Simulation summary

rhombohedral thallium copper scandium selenide (TlCuSc$_2$Se$_4$) (R3m) / r2SCANh / net magnetization 0.0 μ_B/atom
tetragonal intermetallic Th$_2$Ni$_2$In (P4/mbm) / r2SCAN+rVV10 / net magnetization 0.0 μ_B/atom
SrRe2P2 (I4/mmm) / r²SCAN / net magnetization 0.0 μ_B/atom
TlBiF6 (R-3) / r2SCAN+rVV10 / net magnetization 0.0 μ_B/atom
bixbyite-type Zr$_2$ON$_2$ (Ibca) / r²SCAN / net magnetization 0.0 μ_B/atom
CsCaPO4 (I-4) / r2SCAN+rVV10 / net magnetization 0.0 μ_B/atom
orthorhombic actinium nickel thorium nitride (AcNi$_2$Th$_2$N$_5$) (Immm) / PBEsol / net magnetization 0.0 μ_B/atom
tetragonal Mo4ZnB4 (No. 115) / r2SCAN+rVV10 / net magnetization 0.0 μ_B/atom